Computed values

compound & system & method & remark & result \\
\hline
pseudomorphic Ag on Ru(0001) & 2 monolayers & r2SCAN+rVV10 & - & work function 4.70 eV; shortest distance from the first layer to substrate Ru 2.88 Å; Bader charge per atom of the first layer -0.01 e; magnitude of the top layer's Hirshfeld spin moment per atom 0.00 μB; top layer's d-band centre relative to the Fermi level -4.67 eV \\
F atom loss from gaseous TeOF$_3$ to form TeOF$_2$ & - & CCSD(T)//ωB97X-D3(BJ) & not checked against measurements & bond dissociation energy at 0 K 1.78 eV \\